## AlCl2 + CoCl2 → AlCl3 + CoCl reaction with all species adsorbed on Al/Co-terminated CoAl(110)
rev-vdW-DF2 results
remark: this method missed its lab check; the program warned about an electronic state; only an estimate, as no saddle converged
activation barrier from the separately adsorbed reactants: 0.15 eV

## gas-phase reaction BiCl2(SH) → BiCl2 + SH
PBE0-D3(BJ) results
remark: not checked against measurements
bond dissociation enthalpy at 298 K: 227.5 kJ/mol
reaction entropy at 298 K and 1 bar: 142 J/(mol K)

## diamond-cubic Ge, single vacancy next to interstitial H (Va_Ge–H_i), net spin 1 μB at charge -2 and 0 μB at charge -3
hybrid DFT (HSE06) results
remark: less sure for a partly filled level; such barriers missed their lab check, and real ones can be far lower
Marcus capture barrier (electron capture at charge -2): 0.10 eV

## low-density amorphous InGaZnO4 (4.75 g/cm³), O atom (bonded to 2 Ga and 1 Zn; 3.36 Å from the defect) at interstitial H (charge -1; as a hydroxyl; nearest metals Ga at 2.3 Å, Zn at 2.4 Å, In at 2.6 Å, Zn at 2.9 Å and In at 3.0 Å)
LAK on r²SCAN geometries results
remark: such values missed their lab check; a learned potential made the glass; metals trap two of the electrons, and in HSE06 such forms are almost never as stable as charge +1
quadrupole coupling C_Q of ¹⁷O: 4.07 MHz

## TaN [P-6m2], interstitial Al (Al_i)
PBEsol on r²SCAN geometries results
remark: not checked against measurements
solution energy (against bulk Al): 9.45 eV

## gas-phase dissociative electron attachment e⁻ + Zn(NEt2) → Zn + NEt2⁻
ωB97M-V//ωB97X-D3(BJ) results
remark: not checked against measurements
thermochemical threshold energy at 0 K: -0.27 eV

## w-GaN:Gd with Gd at 16.7% of cation sites, (0001) film at -1% biaxial strain, one quasi-random Ga40Gd8N48 cell, lowest unconstrained path found for polarization reversal in 48 formula units
r²SCAN+rVV10 results
remark: 4f levels left out
volume per cation site (at the transition state): 24.73 Å³
c/a ratio (at the transition state): 1.652
calculated band gap (at the transition state): 2.05 eV

## *Mo(NH2)Cl3 + *H → *Mo(NH2)Cl2 + *HCl over Mo/N-terminated β-phase Mo2N(001)
harmonic transition-state theory on rev-vdW-DF2 results
remark: this method missed its lab check on barriers; the program warned about an electronic state; only an estimate, as no saddle converged
log10 of the forward rate constant in s⁻¹ (200 °C, per site at unit coverages): -15.0
log10 of the forward rate constant in s⁻¹ (300 °C, per site at unit coverages): -10.0
log10 of the forward rate constant in s⁻¹ (400 °C, per site at unit coverages): -6.4
log10 of the backward rate constant in s⁻¹ (300 °C, per site at unit coverages): 7.5

## cyclo-CH2CH2CH2CHCH adsorbed on Mo(110)
RPBE//rev-vdW-DF2 results
remark: the same calculation in rev-vdW-DF2 missed its lab check
adsorption energy (negative if bound): -0.56 eV
formation energy (against CH4(g) and H2(g)): 4.81 eV

## Pca2₁ HfO2 with 3.12% Mg on cation sites, compensated by vacancies on 1.56% of O sites, (001) film at -1% biaxial strain, one quasi-random Hf31MgO63 cell, single domain, axis 1 the long one and 3 along the polarization as counted from fluorite
DFT (PBEsol) results
remark: not checked against measurements
elastic constant C44: 87 GPa
elastic constant C55: 90 GPa
elastic constant C66: 130 GPa

## perovskite BaTiO3 with 3 Ca for Ba in 8 formula units, one quasi-random cell, stress-free, space group Pmm2, pseudocubic axes a ≤ b ≤ c
r²SCAN+rVV10 results
remark: not checked against measurements; the perovskite cell's tilts and polarity may come from its cation order; the cell is polar, so this may be a frozen ferroelectric's response; includes local shifts around the defects
ionic polarization from formal charges: 32.5 μC/cm²

## amorphous SiO2 surface bearing 4.1 OH groups per nm², reaction O-H* + PH3 → O-PH2* + H2, 1.45 nm² cell, gas at 10 Pa
transition-state theory on ωB97M-V//r²SCAN+rVV10 results
remark: r2SCAN+rVV10 missed its lab check on sticking probabilities; one patch of a glass that a learned potential made; the slab has a lower form
log10 of the net rate per site in s⁻¹, ignoring competing reactions (150 °C): -31.2
log10 of the net rate per site in s⁻¹, ignoring competing reactions (250 °C): -25.2
log10 of the net rate per site in s⁻¹, ignoring competing reactions (350 °C): -21.0
log10 of the net rate per site in s⁻¹, ignoring competing reactions (450 °C): -18.0